{"compound": "AuLiCuPSe4", "space_group": "I-4", "method": "optB88-vdW", "remark": "doubtful: the cell and its end members may not have kept one structure", "energy relative to the composition-weighted average of AuCu2PSe4 and AuLi2PSe4 in their I-42m forms [meV per atom]": 0.540}